Computed values

[HSE06 with spin-orbit coupling] tin sulfide Sn3S5 (R3m): HSE06 spin splitting at the conduction band minimum = 1 meV, bandgap calculated using HSE06 with SOC = 1.08 eV, VBM spin splitting (HSE06) = 6 meV, linear-in-k spin-splitting parameter of the conduction band edge from HSE06 = 0.02 eV Å, direct–fundamental bandgap difference ΔEg in HSE06 with SOC = 0.93 eV, HSE06 VBM valley splitting = 6 meV
[HSE06 with spin-orbit coupling] Ca1 N2 O1 W1 (P32): HSE06 spin splitting at the conduction band minimum = 83 meV, linear-in-k spin-splitting parameter of the conduction band edge from HSE06 = 0.29 eV Å, Rashba contribution to the spin texture at the conduction band edge (HSE06) = 0.00 %, uniaxial spin fraction at the CB edge (HSE06) = 100 %, HSE06 overall share of conduction-band-edge spins along a single axis = 100 %, HSE06 VBM valley splitting = 0.000 meV
[HSE06 with spin-orbit coupling] thallium bismuth oxide TlBiO2 (P4mm): HSE06 spin splitting at the conduction band minimum = 23 meV, bandgap calculated using HSE06 with SOC = 1.98 eV, VBM spin splitting (HSE06) = 24 meV, linear-in-k spin-splitting parameter of the conduction band edge from HSE06 = 0.56 eV Å, direct–fundamental bandgap difference ΔEg in HSE06 with SOC = 0.47 eV, HSE06 VBM valley splitting = 24 meV
[HSE06 with spin-orbit coupling] O3 Pb1 Po1 (Cc): HSE06 spin splitting at the conduction band minimum = 1902 meV, HSE06 VBM valley splitting = 0.000 meV, direct–fundamental bandgap difference ΔEg in HSE06 with SOC = 0.29 eV
[HSE06 with spin-orbit coupling] Ag2 Bi4 C1 O9 (Fmm2): HSE06 spin splitting at the conduction band minimum = 8 meV, linear-in-k spin-splitting parameter of the conduction band edge from HSE06 = 0.11 eV Å, Rashba contribution to the spin texture at the conduction band edge (HSE06) = 76 %, uniaxial spin fraction at the CB edge (HSE06) = 93 %, HSE06 overall share of conduction-band-edge spins along a single axis = 90 %, HSE06 VBM valley splitting = 0.000 meV
[HSE06 with spin-orbit coupling] Pd2 Po1 Rb4 S1 Se2 (Pmm2): HSE06 spin splitting at the conduction band minimum = 306 meV, bandgap calculated using HSE06 with SOC = 0.75 eV, VBM spin splitting (HSE06) = 429 meV, direct–fundamental bandgap difference ΔEg in HSE06 with SOC = 0.76 eV, HSE06 VBM valley splitting = 429 meV
[HSE06 with spin-orbit coupling] ruthenium tetroxide (C2/c): HSE06 spin splitting at the conduction band minimum = 0.000 meV, bandgap calculated using HSE06 with SOC = 3.51 eV, VBM spin splitting (HSE06) = 0.000 meV, linear spin-splitting coefficient at the valence band maximum (HSE06) = 0.00 eV Å, linear-in-k spin-splitting parameter of the conduction band edge from HSE06 = 0.00 eV Å, direct–fundamental bandgap difference ΔEg in HSE06 with SOC = 0.06 eV
[HSE06 with spin-orbit coupling] Bi1 O6 Pb1 Y1 Zr1 (P-1): HSE06 spin splitting at the conduction band minimum = 0.000 meV, bandgap calculated using HSE06 with SOC = 3.13 eV, VBM spin splitting (HSE06) = 0.000 meV, linear spin-splitting coefficient at the valence band maximum (HSE06) = 0.00 eV Å, linear-in-k spin-splitting parameter of the conduction band edge from HSE06 = 0.00 eV Å, direct–fundamental bandgap difference ΔEg in HSE06 with SOC = 0.00 eV
[HSE06 with spin-orbit coupling] Rb4Sr3Bi(CO3)4SF3 (Pmm2): HSE06 spin splitting at the conduction band minimum = 576 meV, linear-in-k spin-splitting parameter of the conduction band edge from HSE06 = 7.19 eV Å, Rashba contribution to the spin texture at the conduction band edge (HSE06) = 99 %, uniaxial spin fraction at the CB edge (HSE06) = 62 %, HSE06 overall share of conduction-band-edge spins along a single axis = 62 %, HSE06 VBM valley splitting = 0.000 meV
[HSE06 with spin-orbit coupling] alpha-carbon tetrafluoride (C2/c): HSE06 spin splitting at the conduction band minimum = 0.000 meV, bandgap calculated using HSE06 with SOC = 11.81 eV, VBM spin splitting (HSE06) = 0.000 meV, linear spin-splitting coefficient at the valence band maximum (HSE06) = 0.00 eV Å, linear-in-k spin-splitting parameter of the conduction band edge from HSE06 = 0.00 eV Å, direct–fundamental bandgap difference ΔEg in HSE06 with SOC = 0.05 eV
[HSE06 with spin-orbit coupling] As1 Ba1 Bi1 Cd1 Cs2 (Pmc21): HSE06 spin splitting at the conduction band minimum = 63 meV, linear-in-k spin-splitting parameter of the conduction band edge from HSE06 = 2.14 eV Å, Rashba contribution to the spin texture at the conduction band edge (HSE06) = 70 %, uniaxial spin fraction at the CB edge (HSE06) = 96 %, HSE06 overall share of conduction-band-edge spins along a single axis = 95 %, HSE06 VBM valley splitting = 0.000 meV
[HSE06 with spin-orbit coupling] PbPoS3 (R3c): HSE06 spin splitting at the conduction band minimum = 83 meV, linear-in-k spin-splitting parameter of the conduction band edge from HSE06 = 1.08 eV Å, Rashba contribution to the spin texture at the conduction band edge (HSE06) = 100 %, uniaxial spin fraction at the CB edge (HSE06) = 50 %, HSE06 overall share of conduction-band-edge spins along a single axis = 50 %, HSE06 VBM valley splitting = 0.000 meV
[HSE06 with spin-orbit coupling] As1 Hg1 K2 Sb1 Sr1 (Pmc21): HSE06 spin splitting at the conduction band minimum = 14 meV, HSE06 Rashba coefficient αR at the CBM = 0.92 eV Å, uniaxial spin fraction at the CB edge (HSE06) = 89 %, HSE06 overall share of conduction-band-edge spins along a single axis = 89 %
[HSE06 with spin-orbit coupling] CO2 (Pa-3): HSE06 spin splitting at the conduction band minimum = 0.000 meV, bandgap calculated using HSE06 with SOC = 8.53 eV, VBM spin splitting (HSE06) = 0.000 meV, linear spin-splitting coefficient at the valence band maximum (HSE06) = 0.00 eV Å, linear-in-k spin-splitting parameter of the conduction band edge from HSE06 = 0.00 eV Å, direct–fundamental bandgap difference ΔEg in HSE06 with SOC = 0.00 eV
[HSE06 with spin-orbit coupling] Al6 P6 Pb1 S24 Se2 (P1): HSE06 spin splitting at the conduction band minimum = 363 meV, HSE06 VBM valley splitting = 0.000 meV, direct–fundamental bandgap difference ΔEg in HSE06 with SOC = 0.11 eV